Simulation summary

According to r2SCAN+U+V (U and V by linear response), BaCuZnF7 [P21/c] (element: Cu) has a largest atomic magnetic moment from r²SCAN+U+V of 1.23 μB.